| Crystal | Space group | Theory | Remark | Result |
|---|---|---|---|---|
| RbLi2YCl6 | #148 | PET-OMAD-S (machine-learned potential) | - | C44 5.46 GPa; Poisson's ratio (Hill) 0.282; longitudinal wave speed c_L in a polycrystal 3.344 km s⁻¹; transverse wave speed c_T in a polycrystalline solid 1.842 km s⁻¹; Debye temperature Θ_D from the average sound velocity 200.4 K |
| RhPtZnGa | #47 | PET-MAD-S 1.6 (machine-learned potential) | without LO-TO splitting | maximum zone-center phonon frequency (no LO-TO splitting) 227 cm-1 |